At the HSE level, the (11-20) facet of BiCsSTe in R3m (8.7 Å thick) shows an ionization potential of 4.50 eV. At the r²SCAN level, FrHO in Cmc21 shows a G_Hill of 10.19 GPa, a Hill-averaged Young's modulus of 26.14 GPa, a polycrystalline Poisson's ratio ν (Hill average) of 0.282, a polycrystalline longitudinal sound velocity of 2.247 km/s, a S-wave velocity of the polycrystalline material of 1.238 km/s and an elastic Debye temperature θ_D of 151.4 K. At the HSE level, the Mo_V defect in B₂Rh₅Sc₂V in P4/mbm (1/4 substitution) shows an average DOS within approximately ±0.4 eV of the Fermi level of 0.194 states/eV per atom, a degree of spin polarisation around E_F of 10.93 %, a total spin moment m_s of the cell of 7.406 μB and a maximum spin magnetic moment on a single atom of 1.804 μB. According to MS1, Zn substituting for Ag in SrAgVO4 in P21/m (1 in 4) (remark: doubtful: it includes the strain energy of another functional's geometry) has an energy of substitution of -0.31 eV. According to DD-RSH-CAM, the Rh_Ag defect in AgC₄N₃ in Ima2 (16.7% Rh doping) has a calculated largest E_g near the Fermi energy of 4.751 eV, a calculated occupied-unoccupied gap of 4.751 eV, a total spin moment m_s of the cell of 2 μB and a maximum spin magnetic moment on a single atom of 1.595 μB. According to r²SCAN, the (11-20) surface of CaSn2 in R-3m (8.8 Å film) has a workfunction of 3.88 eV. According to GGA-PBEsol, the (11-20) facet of Co₃Ni₂Rh in P3m1 (7.6 Å thick) has an average nearest-neighbor distance of 2.386 Å, a slab thickness d between the centres of the outermost atoms of 6.565 Å and a minimum interatomic distance of 2.336 Å. According to r²SCAN, the neutral Se_Au defect in AuCs₅O₂Se in P4/mmm (36-atom simulation cell) has a total spin moment m_s of the cell of 1 μB and a maximum spin magnetic moment on a single atom of 0.259 μB. According to MS1, the (100) surface of HgZn2Te3 in I-4m2 (6.6 Å film) has an ionization potential of 5.09 eV. At the TM level, the Li_Ga defect (5-fold site) in Ga₃LaZn in I4mm (1/15 substitution) shows an average DOS within approximately ±0.4 eV of the Fermi level of 0.297 states/eV per atom. According to GGA-PBEsol, the (101) surface of V5S4 in I4/m (11.8 Å film) has an average DOS within approximately ±0.2 eV of the Fermi level of 0.712 states/eV per atom. At the r²SCAN level, the In_Pd defect (site 1 of 5) in NbPd₁₄Zn in P4/mmm (1/28 substitution) (remark: doubtful: the average over energy may be far from the value at the Fermi level itself, and can even change the other way) shows an average DOS within approximately ±0.4 eV of the Fermi level of 0.876 states/eV per atom. At the GGA-PBEsol level, the neutral Va_Fe defect in Fe₂RbTe₃ in Cmcm (24-atom simulation cell) shows an average DOS within approximately ±0.4 eV of the Fermi level of 0.583 states/eV per atom, a degree of spin polarisation around E_F of 7.42 %, a total spin moment m_s of the cell of 3.837 μB and a maximum spin magnetic moment on a single atom of 2.489 μB. According to DD-r2SCANH, the Co_Ti defect in karrooite (MgO₅Ti₂) in Cmcm (1/12 substitution) (remark: doubtful) has a calculated largest E_g near the Fermi energy of 3.130 eV. In the lab, undoped MgO5Ti2 (pseudobrookite, Cmcm) shows a band gap of 3.4 eV. At the HSE level, the (100) surface of CdSe in P42/mnm (11.1 Å film) shows an EA of 4.24 eV. In the lab, CdSe (P63mc) shows an electron affinity of 4.95 eV (approximate value). At the r2SCAN-L level, NiCuAl4 in P-3m1 shows an average DOS within approximately ±0.4 eV of the Fermi level of 0.382 states/eV per atom.